Formula  Symmetry  System  Method  Result
cubic Mg$_{2}$AuAg  Fm-3m, cubic  -  DFT (LDA)  N(E) within ~0.2 eV of E$_{F}$ 0.268 states/eV per atom; mean carrier speed at the Fermi energy 12.96 10⁵ m/s
Au$_{4}$InGa$_{2}$  -  (10-11)-oriented film, thickness: approx. 11 Å, indexing: ordered cell  DFT (r2SCAN)  N(E) within ~0.2 eV of E$_{F}$ 0.351 states/eV per atom
Au5Ag2In3  C2/c  (001) surface, 7.7 Å film  r2SCAN+SOC  N(E) within ~0.2 eV of E$_{F}$ 0.360 states/eV per atom
(001) monoclinic Hf$_{2}$CoNi$_{6}$ surface  C2/m, monoclinic  5.9 Å thin film  optPBE-vdW  N(E) within ~0.2 eV of E$_{F}$ 1.137 states/eV per atom; spin polarisation of the electronic states near the Fermi level -35.56 %; largest local magnetic moment (spin contribution) 0.907 Bohr magnetons